Compound, Symmetry, Theory, Net moment [μB per atom], measured
C6H13Cl2Fe2NO11, Cc, r2SCAN+U+rVV10, 0.0, -
La8Co2Ag3, C2/m, r2SCAN, 0.0, -
CsRb2OsBr8, P-1, r2SCAN+rVV10, 0.0, -
weberite-type Na2NiAlF7, -, r2SCAN+U, 0.0, "saturation moment per atom = 0.0136 μB (spontaneous moment, extrapolated to 0 K, magnetisation)"
Rb2PuBr4, C2/m, r2SCAN+rVV10, 0.9, -
Pu4PI5, C2/m, r2SCAN+rVV10, 2.4, -
V2RhIr, Amm2, r2SCAN, 0.0, -
LiV(HPO4)2, P21212, r2SCAN+U, 0.1, -
Cs2PaBr6, Fm-3m, r2SCAN+rVV10, 0.1, -
UZr4N5, I4/m, r2SCAN, 0.0, -
Ba2Sr3Si4, P21/c, r2SCAN, 0.2, -
CoPdIrO6, P-31c, r2SCAN+U, 0.0, -